Simulation summary

interstitially incorporated La in amorphous Ta36Si14N50, largest interstitial voids as initial sites, relaxed, arithmetic mean over sites | r2SCAN (remark: not checked against measurements; a learned potential made the glass; the glass settled further at some sites) | solution energy (against bulk La) -1.49 eV
reaction of an adsorbed hydrogen atom with IrCl* to yield HCl* and an adsorbed iridium atom on the Si-terminated IrSi(011) facet (unit cell with b < a < c) | RPBE//rev-vdW-DF2 (remark: this method puts whole depositions too far uphill) | reaction energy (each species adsorbed separately) 1.30 eV
zinc blende Ga0.75Sc0.25N with In on 4.17% of the cation sites, stress-free, one quasi-random Ga34Sc12In2N48 cell | HSE06 on r2SCAN+rVV10 geometries (remark: not checked against measurements) | energy relative to the wurtzite phase 58.2 meV per formula unit
IGZO (ZnInGaO4) in No. 160, Ca incorporated on the In sublattice, ordered cell, q = -1, no phonon-electron scattering, n_def = 1e20 cm⁻³, isotropic average | r2SCAN + T-matrix and Boltzmann transport (remark: this method missed its lab check on dopants that give free carriers; the defect's scattering is probably a little low; the real, disordered material conducts heat much less well) | lattice thermal conductivity at 300 K (free paths limited by boundaries to 20 nm) 5.44 W/(m K) | lattice thermal conductivity at 300 K (free paths limited by boundaries to 100 nm) 9.63 W/(m K) | lattice thermal conductivity at 300 K (free paths limited by boundaries to 1000 nm) 16.3 W/(m K)